[r²SCAN+rVV10] Ru (0001), bare, reaction RuCp2 → C10H9Ru* + H* (by C-H scission; RuCp2 = bis(cyclopentadienyl)ruthenium) at a full inhibitor layer of bis(dimethylamino)dimethylsilane (bound by SiMe2(NMe2)2 → SiC6H17N2* + ½ H2; 1.9 per nm²), 1.57 nm² periodic slab model (remark: an unconfirmed saddle; the inhibitors move aside, over an unknown barrier): reacting C-H distance at the transition state = 1.57 angstrom, reacting H-Ru distance at the transition state = 1.62 angstrom, reacting C-Ru distance at the transition state = 2.10 angstrom